{"compound": "Al₂In₂NSb₃", "space_group": "Pmm2, orthorhombic", "method": "DFT (r2SCAN)", "computed E_gap [eV]": 0.00}
{"compound": "La2Zn2SiGe", "space_group": "P-6m2", "method": "DFT (r2SCAN)", "average DOS within approximately ±0.2 eV of the Fermi level [states/eV per atom]": 0.618}
{"compound": "LiYBaTe₃", "space_group": "P2₁/m, monoclinic", "method": "MACE-MPA-0 (machine-learned potential)", "Hill shear modulus [GPa]": 17.44, "Young's modulus E in the Hill approximation [GPa]": 43.86, "νH": 0.257, "longitudinal sound velocity vl (polycrystalline) [km s⁻¹]": 3.278, "shear sound speed (polycrystalline) [km s⁻¹]": 1.874, "Debye temperature from elastic constants [K]": 190.8}
{"compound": "TiAl₂BaO₆", "space_group": "I4̄2m, tetragonal", "method": "DFT (r2SCAN)", "V/N [Å^3/atom]": 10.5}
{"compound": "ZrCaSeO₆", "space_group": "P312, trigonal", "system": "biaxial ε∥ = +0.8%, (112̄0) plane", "method": "DFT (r2SCAN)", "ΔE vs. the undeformed cell [meV per atom]": 0.630, "average in-plane normal stress (+ tensile, − compressive) [GPa]": 1.289}
{"compound": "VHf₆Sb₂", "space_group": "P6̄2m, hexagonal", "system": "pressure: 3 GPa", "method": "DFT (r2SCAN)", "a-axis length [angstrom]": 7.619, "c [angstrom]": 3.674, "theoretical density [g/cc]": 12.28, "avg. NN distance rNN [angstrom]": 2.806, "shortest Hf–neighbor distance in the first coordination shell [angstrom]": 2.608, "longest Hf bond length in the first coordination shell [angstrom]": 3.674}
{"compound": "C₁₈H₁₀Te₄", "space_group": "P1̄, triclinic", "system": "pressure: 4.5 GPa", "method": "HSE06+D3(BJ)", "V/N [Å^3/atom]": 10.4}
{"compound": "AsSeF", "space_group": "P2₁, monoclinic", "method": "r²SCAN+D3(BJ)", "bulk modulus B0 [GPa]": 17}